Relaxed structures from a DFT study of hexafluoroacetylacetone (enol) adsorbed on hydroxylated monoclinic HfO2(-111), with 2.3 terminal OH, 2.3 bridging OH and 2.3 H2O per nm²

They can include metastable forms and reference structures, such as a clean host or a free molecule. Learned potentials proposed many of the starting structures, and made any amorphous part.

A slab (C5F6H26Hf36O86), relaxed in r2SCAN+rVV10 with the first 54 atoms held:
159
Lattice="11.8704 0 0 -4.9449 11.0328 0 0 0 32" pbc="T T F"
H 5.781 0.335 5.001
H 0.175 4.016 5.002
H 6.436 7.677 5
H 2.74 1.61 5.149
H 3.403 8.965 5.148
O 3.085 2.509 5.249
H 2.27 3.106 5.204
H 9.008 5.277 5.155
O -2.521 6.178 5.25
H 8.532 6.772 5.204
O 3.746 9.864 5.249
H 2.93 10.46 5.204
O 6.57 0.337 5.549
O 7.226 7.679 5.548
O 0.965 4.016 5.55
H 7.351 2.435 5.778
H 1.745 6.111 5.779
H -3.86 9.795 5.774
O 7.866 3.129 6.224
O 2.26 6.805 6.224
O -3.345 10.486 6.223
O 10.631 0.476 6.784
O 5.026 4.154 6.785
O -0.58 7.831 6.784
O 4.208 0.469 6.934
O -1.397 4.146 6.936
O 4.867 7.824 6.936
Hf 9.511 2.274 7.338
Hf 3.906 5.952 7.338
Hf -1.699 9.63 7.337
Hf 3.778 2.548 7.42
Hf -1.828 6.225 7.42
Hf 4.438 9.903 7.42
O 8.237 0.675 7.487
O 2.632 4.353 7.487
O -2.974 8.031 7.483
Hf 6.253 0.118 7.598
O 1.75 1.951 7.561
Hf 0.649 3.796 7.598
O 8.016 5.628 7.565
Hf 6.913 7.473 7.598
O 2.41 9.307 7.561
Hf 0.501 0.396 7.899
Hf 6.766 4.074 7.9
Hf 1.161 7.751 7.899
O 5.815 2.093 8.199
O 0.21 5.771 8.199
O 6.476 9.449 8.198
O -0.583 2.231 8.48
O 5.682 5.909 8.48
O 0.077 9.586 8.479
O 8.479 3.11 8.806
O 2.873 6.789 8.806
O -2.731 10.466 8.805
O 3.745 2.853 9.457
O -1.869 6.52 9.455
O 4.4 10.214 9.457
O 6.624 0.17 9.844
O 1.012 3.838 9.842
O 7.276 7.516 9.831
O 0.202 0.296 10.026
O 6.467 3.967 10.019
O 0.864 7.647 10.021
Hf 5.466 1.997 10.36
Hf -0.14 5.668 10.352
Hf 6.122 9.352 10.356
O 4.206 0.413 10.583
O -1.395 4.09 10.61
Hf 5.991 5.97 10.599
O 4.859 7.768 10.588
Hf 0.397 9.653 10.613
Hf -0.265 2.299 10.661
O 9.651 1.688 10.838
Hf 8.524 3.486 10.816
O 4.038 5.357 10.815
Hf 2.9 7.16 10.808
O -1.557 9.036 10.813
Hf -2.701 10.841 10.805
Hf 8.396 0.101 11.042
Hf 2.786 3.773 11.035
Hf -2.82 7.465 11.023
O 1.774 1.807 11.382
O 8.023 5.483 11.376
O 2.435 9.159 11.384
O 7.252 1.956 11.58
O 1.618 5.611 11.575
O -3.974 9.292 11.556
O 4.499 2.892 11.941
O -1.092 6.598 11.927
O 5.163 10.261 11.935
O 6.003 6.335 12.616
O 0.429 10.033 12.621
O -0.248 2.638 12.691
O 3.222 7.216 12.936
O -2.353 10.891 12.931
O 8.892 3.624 13.021
O 2.431 3.679 13.18
O -3.163 7.356 13.161
O 3.079 11.026 13.188
Hf 1.497 1.683 13.503
Hf 7.684 5.395 13.467
Hf 2.157 9.066 13.504
O 6.48 3.824 13.742
O 0.246 0.113 13.818
Hf 7.626 1.984 13.799
Hf 1.975 5.632 13.797
O 0.89 7.505 13.785
Hf -3.61 9.32 13.804
Hf -1.092 6.978 13.93
O 6.281 8.741 13.903
O 5.65 1.419 13.97
Hf 4.473 3.229 13.972
O -0.052 5.103 13.979
Hf 5.146 10.568 13.97
Hf 4.976 7.187 14.101
Hf -0.593 10.875 14.098
Hf -1.244 3.452 14.279
O 9.66 1.556 14.415
O 4.016 5.297 14.458
O -1.548 8.981 14.456
O 3.247 1.622 14.622
O 3.878 8.966 14.629
O 9.4 5.423 14.739
O 0.518 2.583 15.157
O 6.606 6.274 15.178
O 1.041 9.963 15.195
H 9.225 5.571 15.722
H 7.137 6.858 15.745
H 1.57 10.597 15.701
O 7.382 1.996 15.849
H 1.002 3.148 15.771
O -3.905 9.136 15.839
O 1.694 5.539 15.855
O 5.202 3.358 16.118
O -0.44 6.952 16.122
O 5.799 10.496 16.132
H 6.055 2.811 16.177
H 5.494 4.279 16.193
H 0.412 6.395 16.165
H 6.651 9.944 16.177
H -0.167 7.864 16.293
H 11 0.351 16.411
H 8.177 2.022 16.39
H 2.487 5.559 16.397
H -3.165 9.046 16.444
O 10.164 3.617 16.458
O 8.778 6.162 17.068
C -1.6 3.679 17.714
F -0.034 1.88 17.841
F 9.738 1.438 18.144
C -2.57 5.907 18.16
C 10.7 2.36 18.377
C -1.886 4.74 18.557
F -2.34 8.191 18.714
C -2.775 7.017 19.212
F 7.793 7.155 19.496
H -1.636 4.636 19.601
F -0.994 2.439 19.696
F -2.122 6.799 20.36

A slab (C5F6H26Hf36O86), relaxed in r2SCAN+rVV10 with the first 54 atoms held:
159
Lattice="11.8704 0 0 -4.9449 11.0328 0 0 0 32" pbc="T T F"
H 5.781 0.335 5.001
H 0.175 4.016 5.002
H 6.436 7.677 5
H 2.74 1.61 5.149
H 3.403 8.965 5.148
O 3.085 2.509 5.249
H 2.27 3.106 5.204
H 9.008 5.277 5.155
O -2.521 6.178 5.25
H 8.532 6.772 5.204
O 3.746 9.864 5.249
H 2.93 10.46 5.204
O 6.57 0.337 5.549
O 7.226 7.679 5.548
O 0.965 4.016 5.55
H 7.351 2.435 5.778
H 1.745 6.111 5.779
H -3.86 9.795 5.774
O 7.866 3.129 6.224
O 2.26 6.805 6.224
O -3.345 10.486 6.223
O 10.631 0.476 6.784
O 5.026 4.154 6.785
O -0.58 7.831 6.784
O 4.208 0.469 6.934
O -1.397 4.146 6.936
O 4.867 7.824 6.936
Hf 9.511 2.274 7.338
Hf 3.906 5.952 7.338
Hf -1.699 9.63 7.337
Hf 3.778 2.548 7.42
Hf -1.828 6.225 7.42
Hf 4.438 9.903 7.42
O 8.237 0.675 7.487
O 2.632 4.353 7.487
O -2.974 8.031 7.483
Hf 6.253 0.118 7.598
O 1.75 1.951 7.561
Hf 0.649 3.796 7.598
O 8.016 5.628 7.565
Hf 6.913 7.473 7.598
O 2.41 9.307 7.561
Hf 0.501 0.396 7.899
Hf 6.766 4.074 7.9
Hf 1.161 7.751 7.899
O 5.815 2.093 8.199
O 0.21 5.771 8.199
O 6.476 9.449 8.198
O -0.583 2.231 8.48
O 5.682 5.909 8.48
O 0.077 9.586 8.479
O 8.479 3.11 8.806
O 2.873 6.789 8.806
O -2.731 10.466 8.805
O 3.75 2.865 9.456
O -1.865 6.531 9.454
O 4.404 10.223 9.456
O 6.627 0.172 9.842
O 1.015 3.842 9.841
O 7.278 7.518 9.829
O 0.2 0.296 10.027
O 6.468 3.969 10.021
O 0.864 7.649 10.022
Hf 5.467 1.997 10.359
Hf -0.139 5.67 10.351
Hf 6.124 9.352 10.354
O 4.203 0.411 10.559
O -1.398 4.09 10.59
Hf 5.991 5.974 10.6
O 4.857 7.767 10.568
Hf 0.398 9.658 10.613
Hf -0.264 2.302 10.657
Hf 8.524 3.489 10.815
O 4.045 5.358 10.836
Hf 2.902 7.165 10.807
O -1.551 9.037 10.831
Hf -2.7 10.842 10.803
O 9.656 1.688 10.854
Hf 8.397 0.102 11.043
Hf 2.787 3.775 11.036
Hf -2.821 7.466 11.026
O 1.775 1.81 11.368
O 8.023 5.489 11.371
O 2.435 9.165 11.381
O 7.254 1.956 11.579
O 1.621 5.617 11.572
O -3.972 9.291 11.556
O 4.485 2.859 11.945
O -1.107 6.574 11.929
O 5.15 10.232 11.937
O 6.024 6.388 12.614
O 0.452 10.089 12.616
O -0.229 2.678 12.683
O 3.234 7.235 12.936
O -2.336 10.905 12.926
O 8.907 3.64 13.013
O 8.034 0.009 13.197
O 2.433 3.69 13.184
O -3.159 7.366 13.176
Hf 1.512 1.688 13.486
Hf 7.689 5.402 13.46
Hf 2.165 9.078 13.499
O 6.467 3.837 13.649
O 0.236 0.125 13.728
O 0.879 7.524 13.719
Hf 7.638 2.01 13.794
Hf 1.985 5.654 13.792
Hf -3.598 9.345 13.807
Hf -1.088 6.987 13.927
Hf 4.48 3.244 13.972
O -0.033 5.117 14.017
O 6.303 8.757 13.976
Hf 5.154 10.583 13.968
O 5.68 1.434 14.051
Hf 4.985 7.202 14.107
Hf -0.582 10.889 14.102
Hf -1.224 3.46 14.274
O 9.671 1.576 14.414
O 4.021 5.306 14.435
O -1.531 8.989 14.435
O 3.253 1.631 14.618
O 3.882 8.979 14.632
O 9.402 5.412 14.744
O 0.511 2.527 15.146
O 6.583 6.223 15.178
O 1.031 9.93 15.201
H 9.209 5.532 15.722
H 1.566 10.521 15.746
O 7.474 2.272 15.833
H 1.003 2.986 15.833
O 1.743 5.756 15.846
O -3.815 9.43 15.849
H 7.113 6.657 15.863
O 5.228 3.461 16.091
H 5.467 4.401 16.124
O -0.448 7.02 16.109
O 5.811 10.62 16.117
H 6.12 2.973 16.153
H 0.437 6.508 16.161
H 6.702 10.13 16.181
H 10.954 0.507 16.335
H -0.218 7.949 16.253
H 8.271 2.35 16.363
H 2.511 5.713 16.419
O -1.581 3.683 16.506
H -3.091 9.289 16.461
O 8.647 6.067 17.073
C -1.232 3.95 17.689
F 1.048 3.281 17.836
F -0.457 1.72 17.982
C -2.581 5.976 18.129
C -0.188 2.995 18.308
C -1.648 4.992 18.505
F -2.353 8.273 18.606
C -2.852 7.127 19.12
F 7.705 7.302 19.293
H -1.225 5.055 19.494
F -0.123 3.063 19.639
F -2.294 6.951 20.324

A slab (H24Hf36O84), relaxed in r2SCAN+rVV10 with the first 54 atoms held:
144
Lattice="11.8704 0 0 -4.9449 11.0328 0 0 0 28" pbc="T T F"
H 5.781 0.335 5.001
H 0.175 4.016 5.002
H 6.436 7.677 5
H 2.74 1.61 5.149
H 3.403 8.965 5.148
O 3.085 2.509 5.249
H 2.27 3.106 5.204
H 9.008 5.277 5.155
O -2.521 6.178 5.25
H 8.532 6.772 5.204
O 3.746 9.864 5.249
H 2.93 10.46 5.204
O 6.57 0.337 5.549
O 0.965 4.016 5.55
O 7.226 7.679 5.548
H 7.351 2.435 5.778
H 1.745 6.111 5.779
H -3.86 9.795 5.774
O 7.866 3.129 6.224
O 2.26 6.805 6.224
O -3.345 10.486 6.223
O 10.631 0.476 6.784
O 5.026 4.154 6.785
O -0.58 7.831 6.784
O 4.208 0.469 6.934
O -1.397 4.146 6.936
O 4.867 7.824 6.936
Hf 9.511 2.274 7.338
Hf 3.906 5.952 7.338
Hf -1.699 9.63 7.337
Hf 3.778 2.548 7.42
Hf -1.828 6.225 7.42
Hf 4.438 9.903 7.42
O 8.237 0.675 7.487
O 2.632 4.353 7.487
O -2.974 8.031 7.483
Hf 6.253 0.118 7.598
O 1.75 1.951 7.561
Hf 0.649 3.796 7.598
O 8.016 5.628 7.565
Hf 6.913 7.473 7.598
O 2.41 9.307 7.561
Hf 0.501 0.396 7.899
Hf 6.766 4.074 7.9
Hf 1.161 7.751 7.899
O 5.815 2.093 8.199
O 0.21 5.771 8.199
O 6.476 9.449 8.198
O -0.583 2.231 8.48
O 5.682 5.909 8.48
O 0.077 9.586 8.479
O 8.479 3.11 8.806
O 2.873 6.789 8.806
O -2.731 10.466 8.805
O 3.728 2.844 9.461
O -1.864 6.519 9.461
O 4.395 10.181 9.45
O 6.604 0.154 9.827
O 1.015 3.837 9.849
O 7.279 7.519 9.836
O 0.207 0.288 10.018
O 6.462 3.972 10.02
O 0.866 7.644 10.021
Hf 6.138 9.335 10.335
Hf 5.45 1.997 10.357
Hf -0.141 5.674 10.363
O 4.202 0.409 10.625
Hf -0.264 2.288 10.62
O -1.389 4.087 10.628
Hf 5.997 5.97 10.646
O 4.872 7.772 10.623
Hf 0.388 9.638 10.618
O 9.641 1.68 10.779
Hf 8.509 3.483 10.801
O 4.04 5.36 10.824
Hf 2.914 7.163 10.819
O -1.571 9.037 10.807
Hf -2.706 10.834 10.82
Hf 8.369 0.115 10.994
Hf -2.818 7.455 11.043
Hf 2.785 3.772 11.051
O 1.767 1.792 11.416
O 8.046 5.479 11.371
O 2.428 9.155 11.393
O 7.226 1.941 11.541
O 1.641 5.626 11.584
O -3.99 9.289 11.586
O 4.506 2.921 11.937
O -1.081 6.614 11.936
O 5.195 10.332 11.893
O -0.27 2.564 12.646
O 0.393 9.969 12.636
O 6.017 6.296 12.661
O 8.847 3.505 12.931
O 3.261 7.255 13.002
O -2.424 10.872 12.968
O 8.024 0.01 13.11
O 2.422 3.66 13.195
O -3.162 7.338 13.177
Hf 7.759 5.339 13.493
Hf 2.135 9.068 13.525
Hf 1.47 1.679 13.561
Hf 7.587 1.947 13.786
O 6.502 3.776 13.815
Hf 2.003 5.645 13.804
O 6.231 8.768 13.846
Hf 5.139 10.601 13.843
O 5.601 1.386 13.894
O 0.011 5.077 13.874
O 0.902 7.492 13.875
Hf -3.643 9.276 13.857
Hf 4.471 3.211 13.971
Hf -1.131 6.886 13.972
O 0.231 0.104 14.059
Hf -1.262 3.485 14.107
Hf -0.632 10.838 14.101
Hf 5.022 7.157 14.21
O 9.634 1.576 14.475
O 4.035 5.271 14.481
O -1.591 8.968 14.517
O 3.223 1.611 14.639
O -2.362 5.275 14.615
O 3.87 9.13 14.655
O 6.761 6.199 15.134
O 0.409 2.696 15.19
O 1.039 10.016 15.199
H 0.919 3.408 15.616
H 7.305 6.874 15.587
H 1.548 10.731 15.622
O 7.272 1.691 15.835
O 1.662 5.392 15.848
O 7.862 8.671 15.833
O 5.176 3.246 16.142
H 5.981 2.64 16.189
H 5.53 4.141 16.246
H 0.356 6.304 16.202
O -0.461 6.897 16.158
H -0.124 7.797 16.271
H 8.073 1.711 16.366
H 2.447 5.375 16.403
O 5.251 7.854 16.422
H 6.172 8.222 16.431
H 4.658 8.622 16.369
H -3.233 8.662 16.402
